Computed values

At the optB88-vdW//rev-vdW-DF2 level, the reaction CH3C(C)CHCC* → CH3C(C)CHC* + C* on Ru(0001) precovered with 11.8 O per nm² (1.02 nm² cell) (remark: not checked against measurements) shows a ΔE of reaction with adsorbates at infinite separation of 0.77 eV.